Computed values

formula & functional & energy relative to the starting structure [eV] \\
\hline
Si: the Si(001) surface with 3 O added, structure 557d92 & r²SCAN & -1.08 \\